Simulation summary

cubic gold in Fm3̄m (under [111] uniaxial tensile stress) was studied in DFT (r2SCAN) (remark: past the first instability in r2SCAN), where its strain perpendicular to both the pulling direction and [11̄0] at 5% axial extension equals -1.8 %.
The etch step (*Ge)GeCl3 + Cl2(g) → *GeCl + GeCl4(g) (Cl2 breaking the last Ge-Ge back bond; once the site has reacted with 2 HCl) on Ge(111), with one H on each top Ge atom (1.25 nm² cell) was studied in r2SCAN+rVV10 (remark: may include the relief of strain in an etched pit), where its Δμ per cell along the outward normal (final minus initial surface, any gaseous product removed) equals 0.32 e Å.
An O atom (bonded to 2 In and 1 Ga at 1.82 to 2.14 Å) in amorphous In-Ga-Zn-O (In:Ga:Zn = 4:1:1) (defect-free, melt-quenched sample 5) was studied in DFT (r2SCAN) (remark: such values missed their lab check; a learned potential made the glass; the sign means little, as η is near 1), where its C_Q (e²qQ/h) of ¹⁷O equals -4.72 MHz and its EFG asymmetry parameter η equals 0.99.
Within DFT (r2SCAN), an O atom (bonded to 1 Ga and 3 Zn; 3.79 Å from the defect) at an O vacancy (charge 0; the missing O was bonded to 2 Ga and 1 Zn; nearest metals Ga at 1.4 Å, Zn at 1.8 Å, Ga at 2.0 Å, Zn at 3.1 Å and Zn at 3.2 Å) in a-Ga-Zn-O (cation ratio Ga:Zn = 1:1) (remark: such values missed their lab check; a learned potential made the glass) is found to have a C_Q (e²qQ/h) of ¹⁷O of 1.89 MHz and an EFG asymmetry parameter η of 0.82.
Within ωB97M-V/SMD//B3LYP-D4, the H₃O⁺-assisted aqueous reaction of H₃PO₄ with the low-k SiOCH model cluster Si(OSiH₃)(CH₃)₂-OSiH₃ that breaks the Si–O bond (explicit solvation by 3 extra waters, 1 molar etchant in preassociated form, associative channel) (remark: this method missed its lab check) is found to have a relative electronic energy of the pre-reactive complex (separated reactants set to zero) of -43.1 kJ/mol, an electronic energy of TS1 (Si–O bond formation and H transfer) relative to the separated reactants of 15.0 kJ/mol, an electronic energy of the intermediate (IM, adduct) relative to the separated-reactant asymptote of 1.5 kJ/mol, an E_elec(TS2, Si–O breaking and H transfer) − E_elec(separated reactants) of 2.6 kJ/mol and an electronic energy of the product complex relative to the isolated reactants of -44.1 kJ/mol.
Within PBEsol ΔSCF on HSE06 geometries, an O atom (bonded to 1 Si at 1.64 Å and 1 As at 1.83 Å with an angle of 110°; bonded to the added As; 0.9 Å into the amorphous Si3N4 from the interface) at a Si dangling bond (backed by two N and one O) with As in place of the Si (charge -1; spin moment 1 μB; 0.1 Å into the amorphous Si3N4 from the interface) in a stack of SiO2 on Si3N4 (remark: atoms' shifts narrowly missed their lab check; one small model of the interface; includes this model's interface dipole) is found to have an O 1s binding energy shift due to initial-state effects, relative to the line averaged over the interior of the amorphous SiO₂ before the defect is introduced of -0.83 eV and a final-state contribution to the O 1s core-level shift relative to the mean line inside defect-free amorphous SiO₂ of -1.27 eV.
Siᵢ in rhombohedral indium gallium zinc oxide in R3m (ordered approximant, 1e20 defects/cc, each with charge +4, excl. free-carrier scattering, directional avg.) was studied in r2SCAN + T-matrix and Boltzmann transport (remark: this method missed its lab check on dopants that give free carriers; the defect's scattering is probably a little low; the real, disordered material conducts heat much less well; rough, as an atom is too loosely held to be harmonic; its structure depends on the supercell's size), where its lattice thermal conductivity κ_L at 200 K equals 12.6 W/m-K, its lattice thermal conductivity κ_L at 400 K equals 8.14 W/m-K and its lattice thermal conductivity κ_L at 600 K equals 6.12 W/m-K.
Within BEEF-vdW on rev-vdW-DF2 geometries, an ordered monolayer of the carboxylic acid C9H18O2 (R-COOH → RCOO* + ½ H2, R = octyl) on bare (0001) surface of θ-TaN ending in an Ta layer (coverage 3.84 molecules nm⁻², 2 per surface cell) (remark: not checked against measurements; the uncoated surface has a lower, rebuilt form; a carboxylate has bent over, and binds through its carbon too) is found to have an average reaction energy per adsorbate (uncoated surface and gas as reference, negative = favourable) of -3.14 eV.
Within optB86b-vdW on r2SCAN geometries, Fe impurity in hexagonal niobium disilicide in P6₂22 (element-rich limits at μ_i = μ_i(pure element) or where a vacancy formation energy reaches zero, other compounds neglected) (remark: not checked against measurements) is found to have an equilibrium activation energy for diffusion by the interstitial mechanism, relative to its most stable site (Nb-rich limit) of 2.87 eV and an equilibrium activation energy for diffusion by the interstitial mechanism, relative to its most stable site (Si-rich limit) of 3.35 eV.
a single H atom inserted into amorphous Ta₅₀Si₂₀N₃₀ (mean of the values at each cell's most stable position) was studied in DFT (r2SCAN) (remark: a learned potential made the glass), where its nearest-neighbour distance of H equals 1.88 Å and its number of nearest neighbors of H equals 3.
An O atom (neighbours Zn at 1.95 Å (which has 4 O), Zn at 2.00 Å (4 O), Zn at 2.03 Å (5 O), In at 2.10 Å (5 O)) in amorphous In-Ga-Zn-O (In:Ga:Zn = 2:1:2) (sample 5, generated by quenching, no defect introduced, smeared by 1 eV, energy axis anchored to the peak position measured for ZnO) was studied in r2SCAN with half a core hole (remark: not checked against measurements; a learned potential made the glass), where its peak absorption cross section at the oxygen K edge (1st peak out of 2) equals 1.10 Mb and its absolute height of the 2nd of 2 peaks in the oxygen K-edge absorption spectrum equals 0.93 Mb.
F on O's site next to Zr on La's site in hexagonal La2O3 in P-3m1 (in its lowest form at each charge) was studied in DFT (r2SCAN) (remark: the supercell may bias an open shell's anisotropy; not checked against measurements), where its algebraically smallest eigenvalue of P_ij, the elastic dipole tensor, in the +1 charge state with E_F at the valence-band edge (positive if the crystal expands) equals -5.9 eV, its median eigenvalue of P_ij for q = +1 and E_F = E_v (positive = lattice expansion) equals -1.8 eV and its highest principal component of the elastic dipole tensor, P_max (charge state +1, Fermi level at the valence band maximum, positive for expansion of the host) equals 0.0 eV.
Within DFT (r2SCAN), S bound to the Co vacancy in cubic cobalt monosilicide in P2₁3 (S coordinated by 3 Co and 5 Si) is found to have a Bader charge on S of -1.27 e and a Bader atomic volume of sulfur of 14.7 Å^3.
Within DD-r2SCAN, La(Hf) in ordered Hf₀.₅Zr₀.₅O₂ in Pc (total magnetic moment 2 μB for q = +1 and 1 μB for q = 0) (remark: the same atoms are lower as another defect; the host also self-traps holes; from an extrapolated curve; such barriers missed their lab check, and real ones can be far lower) is found to have a classical barrier to hole trapping by the defect in charge state 0, from configuration-coordinate curves of 0.01 eV and a nonradiative hole capture barrier in the Marcus approximation, charge state 0 before capture of 0.02 eV.
An ordered monolayer of the thiol C12H26S (R-SH → RS* + ½ H2, R = dodecyl) on unmodified ZrN (100) surface (coverage 4.77 molecules nm⁻², 1 per surface cell) was studied in rev-vdW-DF2, where its number of gauche defects in the chains equals 0 per cell, its mean count of surface attachment bonds equals 2 per molecule and its avg. bond length, adsorbate S to substrate Zr equals 2.73 Å.
Within TASK, a Ga vacancy close to the interface between an amorphous HfO₂ layer and the amorphous InGaZnO₄ beneath it (in the amorphous InGaZnO₄, 1.0 Å away from interface 1) (remark: one site in one model; the glass itself may hold the carrier; includes a wider rearrangement of the stack; an unsure charge correction; a broken-symmetry spin state; the same calculation in HSE06 missed its lab check) is found to have an E_t − E_v (+4/0), a-InGaZnO₄ of 0.28 eV.
H₃PO₄-assisted hydrolysis of the Ge-H bond in GeH₂(SiH₃)-H, a SiGe cluster model, in water (3 extra explicit H2O, [etchant] = 1 M, direct route, no adduct) was studied in LC-ωPBE-D3(BJ)/SMD//B3LYP-D4 (remark: this method missed its lab check), where its ΔG(separated reactants → reactant complex) at 25 °C equals 25.0 kJ/mol, its free energy barrier measured from the isolated reactants at 25 °C for forming Ge–O and breaking Ge–H with 2 H transfers equals 157.6 kJ/mol and its ΔG_PC relative to isolated reactants (T = 25 °C) equals 34.0 kJ/mol.
Rh(C) in orthorhombic silicon carbodiimide nitride in Aea2 was studied in DD-RSH-CAM (remark: less sure for a partly filled d or f shell; the carriers may be the host's own; a charge may not be stable), where its (−2/−3) triple acceptor level above the valence band equals 5.39 eV and its (−2/−3) triple acceptor level below the conduction band equals 2.07 eV.
Within r2SCAN+rVV10, a C atom (in a molecule with no bond to the surface; bonded to 2 H and 2 C; one of 2 alike) of intact adsorbed butanal on (101) surface of α-cristobalite SiO₂ bearing 2.4 trimethylsiloxy and 2.4 OH groups per square nanometer (0.61 nm⁻² coverage) (remark: one of several forms of this termination; at best metastable, as a reacted form is lower) is found to have a d(C–H) of 1.09 Å, a d_min(C–C) of 1.52 Å, a largest bond length d(C–C) of 1.53 Å and a Δz above the uppermost heavy atom of the adsorbate-free surface of -0.4 Å.
Within PBE0-D3(BJ)/SMD//B3LYP-D4, the aqueous cleavage of the Ga-N bond of GaCl2(H2O)-NH2 (a cluster model of GaN) by HCl (3 further explicit waters, etchant at 1 mol/L, its parts already together, a path on which the metal first binds the new group) (remark: this method missed its lab check; the change with temperature is unreliable; the metal has fewer neighbors than in many solids, so may react far more easily than its film; the metal may hold too few waters; ωB97M-V's barriers on metals are below measured ones) is found to have a log10 of the pseudo-first-order Eyring rate constant per bond in s⁻¹ at 80 °C and 1 mol/L preassociated etchant of 6.2.
Within RPBE on rescaled r2SCAN geometries, an unsupported (110) film with a thickness of 1.12 nm, made of cubic trimolybdenum silicide in Pm3̄n (thickness 13 atomic layers, two Si-terminated surfaces, T = 300 K, I ∥ [001]) (remark: not checked against measurements) is found to have a ballistic conductance per unit width G/W of 8.16 G₀/nm, a G_ballistic/A of 0.559 ×10¹⁵ S/m², a conductance per unit cross section relative to bulk in the ballistic limit of 0.695 and an electrical conductivity normalized to the bulk value for the same constant relaxation time of 0.472.
Within DFT (r2SCAN), an O atom (bonded to 1 In and 2 Ga; 3.00 Å from the defect) at an O vacancy (charge 0; the missing O was bonded to 1 In and 2 Ga; nearest metals Ga at 1.3 Å, Ga at 1.8 Å, In at 2.4 Å, Ga at 3.3 Å and Ga at 3.6 Å) in a-In-Ga-O (cation ratio In:Ga = 1:5) (remark: such values missed their lab check; a learned potential made the glass) is found to have a C_Q (e²qQ/h) of ¹⁷O of 5.21 MHz and an EFG asymmetry parameter η of 0.39.
An O atom (bonded to 2 In and 1 Ga; 3.31 Å from the defect) at an O vacancy with one H 2.2 Å away (charge -1; as H on metal; the missing O was bonded to 4 In; the metals nearest to the vacant site are In at 1.8 Å, In at 2.0 Å, In at 2.4 Å, In at 2.6 Å and In at 3.7 Å) in amorphous In-Ga-Zn-O (In:Ga:Zn = 3:1:1) was studied in HSE06 on r2SCAN geometries (remark: such values missed their lab check; a learned potential made the glass; it may ionize in a larger cell; metals trap two of the electrons, and in HSE06 such forms are almost never as stable as charge +1), where its C_Q (e²qQ/h) of ¹⁷O equals 4.64 MHz.
Within LC-ωPBE-D3(BJ)/SMD//B3LYP-D4 with no outer waters, the aqueous half-reaction [TeO2F4]²⁻ + 2 H⁺ + 2 e⁻ ⇌ [TeOF4]²⁻ + H2O (remark: the same calculation in ωB97M-V/SMD missed its lab check; the method's mean absolute error on like measurements is 0.44 V) is found to have a standard-state reduction potential referenced to SHE of 1.09 V.